{"compound": "Sc4SiSe2S", "space_group": "Cmmm", "method": "DFT (LDA)", "remark": "doubtful: it includes the strain energy of another functional's geometry", "energy relative to the I4/mmm order [meV/atom]": 14.79}
{"compound": "Sc₄GeSe₃", "space_group": "Pmmm, #47", "method": "PET-OMAD-S (machine-learned potential)", "energy relative to the I4/mmm order [meV/atom]": 8.142}
{"compound": "Sc₄SbTe₃", "space_group": "Cmmm, #65", "method": "DFT (r2SCAN)", "remark": "doubtful: it includes the strain energy of another functional's geometry", "energy relative to the I4/mmm order [meV/atom]": -1.248}
{"compound": "NbW₅Mo₂", "space_group": "P4₂/mmc, #131", "method": "MS-B86bl", "remark": "doubtful: it includes the strain energy of another functional's geometry", "energy relative to the I4/mmm order [meV/atom]": 2.338}
{"compound": "Ca4Zn2N2BiSb", "space_group": "P4/mmm", "system": "P4/mmm order with 0% unlike pairs", "method": "vdW-DF3-opt1", "remark": "doubtful: it includes the strain energy of another functional's geometry", "energy relative to the I4/mmm order [meV/atom]": -1.758}
{"compound": "Yb₄SiSe₃", "space_group": "P2/c, #13", "method": "DFT-PBEsol", "energy relative to the I4/mmm order [meV/atom]": 2.016}
{"compound": "Rh₂ZnPdBi₈", "space_group": "Cmmm, #65", "method": "PET-OMAD-S (machine-learned potential)", "energy relative to the I4/mmm order [meV/atom]": 2.528}
{"compound": "Au6InSn", "space_group": "Pmmm", "method": "DFT (LDA)", "remark": "doubtful: it includes the strain energy of another functional's geometry", "energy relative to the I4/mmm order [meV/atom]": 5.865}
{"compound": "Pt₂Ag", "space_group": "Cmcm, #63", "method": "EAM (force field)", "energy relative to the I4/mmm order [meV/atom]": 56.76}
{"compound": "Sc4CSeS2", "space_group": "F222", "method": "vdW-DF-C09", "remark": "doubtful: it includes the strain energy of another functional's geometry", "energy relative to the I4/mmm order [meV/atom]": 23.24}
{"compound": "Ti₆MoCu", "space_group": "Cmmm, #65", "method": "hybrid DFT (HSE06)", "remark": "doubtful: it includes the strain energy of another functional's geometry", "energy relative to the I4/mmm order [meV/atom]": 1.067}
{"compound": "FeIr₂Al₄", "space_group": "P4/mmm, #123", "method": "SCAN", "remark": "doubtful: it includes the strain energy of another functional's geometry", "energy relative to the I4/mmm order [meV/atom]": -13.63}
{"compound": "PtRhNiAl₃", "space_group": "Pmmm, #47", "method": "PET-OMAD-S (machine-learned potential)", "energy relative to the I4/mmm order [meV/atom]": 2.583}
{"compound": "Ta₂NbW₅", "space_group": "Cmmm, #65", "method": "WC", "remark": "doubtful: it includes the strain energy of another functional's geometry", "energy relative to the I4/mmm order [meV/atom]": 6.507}
{"compound": "In4SiS3", "space_group": "Pmmm", "method": "PET-OMAD-S (machine-learned potential)", "energy relative to the I4/mmm order [meV/atom]": 6.803}
{"compound": "Mg₄Pd₃Cu", "space_group": "Cmmm, #65", "method": "optPBE-vdW", "remark": "doubtful: it includes the strain energy of another functional's geometry", "energy relative to the I4/mmm order [meV/atom]": 0.024}
{"compound": "Y₄Sb₃Bi", "space_group": "Pmmm, #47", "method": "DFT (LDA)", "remark": "doubtful: it includes the strain energy of another functional's geometry", "energy relative to the I4/mmm order [meV/atom]": -0.814}
{"compound": "La₄Bi₃Te", "space_group": "Cmmm, #65", "method": "MS-PBEl", "remark": "doubtful: it includes the strain energy of another functional's geometry", "energy relative to the I4/mmm order [meV/atom]": 2.148}
{"compound": "Ti₂Ag", "space_group": "Cmmm, #65", "method": "EAM (force field)", "energy relative to the I4/mmm order [meV/atom]": 13.14}
{"compound": "Ca₄BiTe₂Br", "space_group": "P2, #3", "method": "r²SCANh", "remark": "doubtful: it includes the strain energy of another functional's geometry", "energy relative to the I4/mmm order [meV/atom]": 8.937}
{"compound": "Li3UO4", "space_group": "Pmmm", "method": "PBEsol+U+SOC", "remark": "doubtful: it includes the strain energy of another functional's geometry", "energy relative to the I4/mmm order [meV/atom]": 177.5}
{"compound": "Ba₄SbTe₂I", "space_group": "Cmme, #67", "method": "hybrid DFT (HSE06)", "energy relative to the I4/mmm order [meV/atom]": 15.37}
{"compound": "NbW₂Al", "space_group": "I4₁/amd, #141", "method": "optB88-vdW", "remark": "doubtful: it includes the strain energy of another functional's geometry", "energy relative to the I4/mmm order [meV/atom]": -9.925}
{"compound": "Au₂Cu", "space_group": "Cmcm, #63", "method": "optB88-vdW", "remark": "doubtful: it includes the strain energy of another functional's geometry", "energy relative to the I4/mmm order [meV/atom]": 21.72}
{"compound": "Ta3HfO8", "space_group": "Pmmm", "method": "MACE-MPA-0 (machine-learned potential)", "energy relative to the I4/mmm order [meV/atom]": -0.304}
{"compound": "Cs₃H₂F", "space_group": "Cmmm, #65", "method": "M06-SX", "remark": "doubtful: it includes the strain energy of another functional's geometry", "energy relative to the I4/mmm order [meV/atom]": 1.108}
{"compound": "InAl₃As₄", "space_group": "P2/c, #13", "method": "MACE-MPA-0 (machine-learned potential)", "energy relative to the I4/mmm order [meV/atom]": -25.30}
{"compound": "Ba₄Rh₂AgAuN₂", "space_group": "P4/mmm, #123", "system": "P4/mmm order with 0% unlike pairs", "method": "r²SCAN+SOC", "remark": "doubtful: it includes the strain energy of another functional's geometry", "energy relative to the I4/mmm order [meV/atom]": -1.517}
{"compound": "Sc₂TiN₃", "space_group": "Cmcm, #63", "method": "HSE12s", "remark": "doubtful: it includes the strain energy of another functional's geometry", "energy relative to the I4/mmm order [meV/atom]": 1.508}
{"compound": "Ti₆CuRhPt₄", "space_group": "Cmmm, #65", "method": "HISS", "remark": "doubtful: it includes the strain energy of another functional's geometry", "energy relative to the I4/mmm order [meV/atom]": -13.65}
{"compound": "CdSn2S3", "space_group": "Cmmm", "method": "hybrid DFT (HSE06)", "remark": "doubtful: it includes the strain energy of another functional's geometry", "energy relative to the I4/mmm order [meV/atom]": 19.76}
{"compound": "Sc₂Hf₂Pd₉Pt₃", "space_group": "C2/m, #12", "method": "WC", "remark": "doubtful: it includes the strain energy of another functional's geometry", "energy relative to the I4/mmm order [meV/atom]": -0.038}